At the HSE level, Ag on Zn's site in MgZnSe2 [P-4m2] (an ordered alloy) shows a 0–0 transition energy for electron capture starting from charge state 0 of 2.24 eV, a structural relaxation energy after a defect of charge 0 captures an electron of 0.25 eV, a mean energy of the phonons coupled to electron capture by a center of charge 0 of 31 meV, a lower-bound estimate of the Huang–Rhys parameter S for electron trapping in charge state 0 of 7.9, a classical barrier for nonradiative electron capture in the 0 charge state of 4.01 eV and a photoluminescence peak energy for radiative recombination of a conduction-band electron with the defect in charge state 0 of 1.99 eV.
According to RPBE//r²SCAN+rVV10, the reaction H2O(g) → O(surface) + H2(g) on Ta(110) surface carrying 1.1 adsorbed oxygen atoms per nm², with no termination before adsorption (in-plane supercell area: 0.92 nm2) (remark: r2SCAN+rVV10 missed its lab check) has an integral reaction energy at this coverage, averaged from zero coverage of -2.20 eV.
According to transition-state theory with Eckart tunneling on ωB97M-V//ωB97X-D3(BJ), the gas-phase protolysis Al(CH3CH(CH3)O)(CH3)2 + PH3 → Al(CH3CH(CH3)O)(CH3)(PH2) + CH4 (remark: this method missed its lab check on rates) has a common logarithm of the high-pressure limiting rate coefficient in cm³ molecule⁻¹ s⁻¹ at 100 °C of -30.1, a common logarithm of the high-pressure limiting rate coefficient in cm³ molecule⁻¹ s⁻¹ at 200 °C of -26.9, a common logarithm of the high-pressure limiting rate coefficient in cm³ molecule⁻¹ s⁻¹ at 300 °C of -24.7 and a common logarithm of the high-pressure limiting rate coefficient in cm³ molecule⁻¹ s⁻¹ at 400 °C of -23.1.
At the r²SCAN level, 3C-SiC (F-43m) with V on 6.25% of the Si sites (3.0×10²¹ cm⁻³) (periodic array of neutral dopants, at the undoped r2SCAN lattice, site symmetry -42m) (remark: not checked against measurements; another form is close in energy, and other methods may prefer it) shows a calculated lattice-strain component of ΔE_g upon doping of 0.008 eV.
According to RPBE, diffusion of the pair of substitutional W and a vacancy on Ni sites along the Σ5 (310)[001] symmetric tilt grain boundary in CsCl-type NiAl (remark: not checked against measurements; a path might leave an antisite behind; a lower path may exist) has a [1-30] migration barrier of 3.55 eV, a lowest activation energy for migration along the boundary minus that in the bulk of -0.17 eV and a migration barrier in the easiest direction minus the bulk's, plus the segregation energy of -1.20 eV.
At the LAK on r²SCAN geometries level, GaAs (F-43m) at 6.25% Sn occupancy of the As site (1.4×10²¹ Sn atoms per cm³) (regularly spaced neutral dopants, constrained to the pristine r2SCAN cell, no SO coupling) (remark: not checked against measurements) shows a Fermi level position below the valence band maximum of 0.274 eV and a Fermi level position below the conduction band minimum of 1.444 eV.
According to RPBE//rev-vdW-DF2, the reaction CH3CH* → CH2CH* + H* on Ir(100) (remark: not checked against measurements) has an energy change of the surface reaction, each species adsorbed on its own of -0.25 eV.
According to transition-state theory on r²SCAN+rVV10, the reaction Ge-Ge + H2O → Ge-OH + H-Ge of one molecule with one Ge-Ge bond in GeSe glass (one site selected for a low-lying transition state, d(Ge–Ge) = 2.65 Å, attacked Ge with 2 Se and 2 Ge neighbors, leaving Ge with 2 Se and 2 Ge, ∠ at the latter = 99°, 108° and 140° from this bond) (remark: not checked against measurements; a learned potential made the glass; the highest of 2 saddles; no tunnelling or back reaction) has a base-10 logarithm of the ZPE-inclusive rate prefactor in s⁻¹ at 900 °C of 12.4.
According to r²SCAN+rVV10, a ferroelectric Pca2_1 Hf0.5Zr0.5O2(001) film sandwiched between Mo(110) electrodes under short-circuit conditions (8 cation planes thick, ordered alloy, bcc Mo strained to fit the film, abrupt single-domain model, polarization relative to cubic fluorite, Al replacing the metal in the top electrode's first plane, P pointing toward the top interface) (remark: not checked against measurements) has an out-of-plane E-field in the film (negative if depolarizing) of -5.2 MV/cm.
At the r²SCAN level, an extra Sr atom in organosilicate glass (SiCOH) with one methyl group to three Si (charge 0, mean over cells' lowest sites) (remark: not checked against measurements; the glass is a bond-switching model) shows a formation energy in the Sr-rich limit (bulk Sr reference) of -0.32 eV and a formation energy with μ_Sr set to the energy of an isolated Sr atom of -2.15 eV.
At the r²SCAN+rVV10 level, an O atom (in C4H13HfO4; bonded to C and Hf; one of 3 alike) of reacted Hf(OMe)4 (turned into C4H13HfO4 (with H from the slab, on O)) on amorphous SiO2 with 2.1 OSiMe3 and 2.1 OH per nm² (coverage 0.69 per nm²) (remark: one small patch, and a learned potential made the glass; the surface is metastable, as it has a lower form; other products may be lower) shows a length of the O–C bond of 1.40 Å, a length of the O–Hf bond of 1.93 Å and a height along the surface normal, measured from the adsorbate-free slab's topmost heavy atom of -1.6 Å.
At the r²SCAN+rVV10 level, a regular Al-O bond near the interface of Al2O3 on In0.5Ga0.5As(110) (1.8 Å into the amorphous Al2O3 from interface 1, the upper (110) face of In0.5Ga0.5As against Al2O3, total charge 0, reaction: Al-O + H2 → Al-H + H-O) (remark: one path at one site in one model; may include a change elsewhere in the stack; not checked against measurements) shows a formation energy of the initial state from the neutral site and gas-phase H2 of 0.20 eV, a transition-state energy relative to the isolated neutral site and gas-phase H2 of 1.05 eV and a relative energy of the final state (zero: separated neutral site and H2 gas molecule) of 1.02 eV.
At the r²SCAN+rVV10 level, one Re atom on a substrate-free 1H-MoTe2 single layer with an isolated Te vacancy in the upper atomic plane of Te (adsorption site on approach from below) shows an electrons lost by Re according to Bader charge analysis of 0.24 e, a Hirshfeld magnetic moment of Re of 4.55 μ_B, a N↑ − N↓ of 7 μ_B and a shortest Re-Te distance of 2.74 Å.
At the r²SCAN+rVV10 level, the reaction YBr2* + F* → Y vacancy + YFBr2(g) at a top Y atom (originally bonded to 8 F) on (010)-oriented YF3 surface (in-plane supercell area: 1.66 nm2) (remark: not checked against measurements) shows a ΔE_des of the etch product of 6.37 eV.
At the r²SCAN level, titanium substituting for lanthanum in hexagonal lanthanum oxide [P-3m1] (total spin moment of 1 μB in the 0 charge state and 0 μB in the -1 charge state, with a metastable structure in the -1 charge state) (remark: the host also self-traps holes; such values missed their lab check) shows a PL FWHM (0 K, hole capture, initial charge -1) of 0.46 eV.
According to rev-vdW-DF2, MoCl4 adsorbed on NH-precovered Mo(321) with 12.6 NH per nm² (periodic surface cell of 1.11 square nanometres) (remark: this method missed its lab check on clean surfaces; it may split as it lands; an adsorbed state may be short-lived) has a change in E_ads with respect to the pristine surface (positive = less strongly bound) of 1.27 eV.